r2SCAN+rVV10 with HSE06 band edges run on orthorhombic SrSn (010)/monoclinic AlWO4 (20-1) (remark: this method failed a lab check: a barrier's change between two metals on one substrate) finished: electron barrier = 0.34 eV, hole barrier = 1.99 eV
r2SCAN with HSE06 band edges run on Ru2Si on Si(001), with segregated As (remark: this method failed its lab check) finished: electron barrier = 0.47 eV, hole barrier = 0.65 eV
r2SCAN+rVV10 with HSE06 band edges run on Al3Sc (111)/SrO-terminated SrTiO3 (001) finished: electron barrier = 0.22 eV
r2SCAN with HSE06 band edges run on NiGe on AlSb(001) (remark: this method failed a lab check: a barrier's change between two contacts on one III–V crystal; this method failed a lab check: a barrier's change between two nitrides or other such compounds on Si or Ge) finished: electron barrier = 0.98 eV, hole barrier = 0.59 eV
r2SCAN+rVV10 with HSE06 band edges run on monoclinic TaSb2 (10-1)/orthorhombic Rb2ZnCl4 (001) (remark: this method failed a lab check: a barrier's change between two metals on one substrate) finished: electron barrier = 3.32 eV, hole barrier = 2.64 eV
r2SCAN+rVV10 with HSE06 band edges run on VS2/single-layer GaSe (remark: this method failed a lab check: a barrier's change between two contacts, against spectra) finished: electron barrier = 2.029 eV, hole barrier = 0.959 eV
r2SCAN+rVV10 with HSE06 band edges run on monoclinic Nb2Se (100)/cubic CuI (110) (remark: this method failed a lab check: a barrier's change between two metals on one substrate) finished: electron barrier = 1.78 eV, hole barrier = 0.78 eV
r2SCAN+rVV10 with HSE06 band edges run on hexagonal V2AlC (10-10)/zircon-type HfSiO4 (100) (remark: this method failed a lab check: a barrier's change between two metals on one substrate) finished: electron barrier = 2.03 eV, hole barrier = 5.26 eV
r2SCAN with HSE06 band edges run on Hf5Si3/AlN (000-1) interface (remark: this method failed its lab check) finished: electron barrier = 2.47 eV, hole barrier = 3.14 eV
r2SCAN with HSE06 band edges run on TiSi/Si (001) interface, with interfacial Ca (remark: this method failed its lab check) finished: electron barrier = 0.32 eV, hole barrier = 0.80 eV
r2SCAN+rVV10 with HSE06 band edges run on P63mc Ru7B3(0001) on F-43m CuCl(111)A (remark: this method failed a lab check: a barrier's change between two metals on one substrate) finished: electron barrier = 1.09 eV, hole barrier = 1.28 eV
r2SCAN+rVV10 with HSE06 band edges run on Sb (0001)/corundum-structured Al2O3 (0001) finished: electron barrier = 5.03 eV
r2SCAN with HSE06 band edges run on Zr5Si3/Si (001) interface, with interfacial Pt (remark: this method failed its lab check) finished: electron barrier = 0.42 eV, hole barrier = 0.70 eV
r2SCAN+rVV10 with HSE06 band edges run on fcc Cu (110)/cubic La2Hf2O7 (110) (remark: this method failed a lab check: a barrier's change between two metals on one substrate) finished: electron barrier = 2.18 eV, hole barrier = 3.72 eV
r2SCAN+rVV10 with HSE06 band edges run on fcc Pb (100)/cubic RuGe (100) (remark: this method failed a lab check: a barrier's change between two metals on one substrate) finished: electron barrier = 0.35 eV, hole barrier = 0.20 eV
r2SCAN+rVV10 with HSE06 band edges run on PtTe/single-layer WSi2N4 (remark: this method failed a lab check: a barrier's change between two contacts, against spectra) finished: electron barrier = 1.719 eV, hole barrier = 0.975 eV
r2SCAN with HSE06 band edges run on Tb/β-Ga2O3 (001) interface (remark: this method failed its lab check; 4f levels left out) finished: electron barrier = -0.21 eV, hole barrier = 4.39 eV
r2SCAN with HSE06 band edges run on LaRh3/Si (001) interface (remark: this method failed its lab check) finished: electron barrier = 0.57 eV, hole barrier = 0.55 eV
r2SCAN with HSE06 band edges run on Sc3CoC4/6H-SiC (0001) interface (remark: this method failed its lab check) finished: electron barrier = 1.02 eV, hole barrier = 1.89 eV
r2SCAN+rVV10 with HSE06 band edges run on Fm-3m Co(111) on R-3m BaGeF6(11-20) (remark: this method failed a lab check: a barrier's change between two metals on one substrate) finished: electron barrier = 2.54 eV, hole barrier = 6.01 eV
r2SCAN with HSE06 band edges run on Sc5Si3/Si (110) interface, with interfacial F (remark: this method failed its lab check) finished: electron barrier = 0.20 eV, hole barrier = 0.92 eV
r2SCAN with hybrid band edges run on film of a-Zn0.9Ta0.1O1.15 on 4H-SiC (remark: a learned potential made the glass; this method failed a lab check: barrier for electrons) finished: electron barrier = -1.227 eV
r2SCAN+rVV10 with HSE06 band edges run on tetragonal BaNb7O9 (001)/layered antiperovskite Na4OI2 (001) (remark: this method failed a lab check: a barrier's change between two metals on one substrate) finished: electron barrier = 1.15 eV, hole barrier = 2.57 eV
r²SCAN run on Cl as an interstitial at the interface of PtSi(110) on Si0.5Ge0.5(111), 1.25×10¹⁴ per cm² (remark: the Fermi level reaches a band edge; a lone dopant may differ; an idealized interface; this method failed its lab check) finished: electron barrier = 0.65 eV, hole barrier = -0.06 eV
r2SCAN with HSE06 band edges run on V3Si/GaAs (110) interface (remark: this method failed a lab check: a barrier's change between two contacts on one III–V crystal; this method failed a lab check: a barrier's change between two nitrides or other such compounds on Si or Ge) finished: electron barrier = 0.65 eV, hole barrier = 0.58 eV
r2SCAN with HSE06 band edges run on YAs on 4H-SiC(0001) (remark: this method failed its lab check) finished: electron barrier = 1.68 eV, hole barrier = 1.45 eV
r2SCAN+rVV10 with HSE06 band edges run on Sn(100) on CaWO4(001) (scheelite structure) finished: electron barrier = 1.25 eV
r2SCAN with HSE06 band edges run on Rh2Si/AlAs (110) interface (remark: this method failed a lab check: a barrier's change between two contacts on one III–V crystal; this method failed a lab check: a barrier's change between two nitrides or other such compounds on Si or Ge) finished: electron barrier = 0.75 eV, hole barrier = 1.25 eV
r2SCAN+rVV10 with HSE06 band edges run on P6422 TaSi2(0001) on R-3 ZnPtF6(01-12) (remark: this method failed a lab check: a barrier's change between two metals on one substrate) finished: electron barrier = 0.98 eV, hole barrier = 3.28 eV
r2SCAN with hybrid band edges run on film of a-Lu2O3 on GaN (remark: a learned potential made the glass; this method failed a lab check: barrier for electrons) finished: electron barrier = 1.24 eV
r2SCAN+rVV10 with HSE06 band edges run on NiAs-type RhTe (10-10)/cubic CdTe (110) (remark: this method failed a lab check: a barrier's change between two metals on one substrate) finished: electron barrier = 0.50 eV, hole barrier = 0.80 eV
r2SCAN+rVV10 with HSE06 band edges run on hexagonal Tb (0001)/cubic ZrO2 (111) (remark: this method failed a lab check: a barrier's change between two metals on one substrate; 4f levels left out) finished: electron barrier = 0.60 eV, hole barrier = 4.40 eV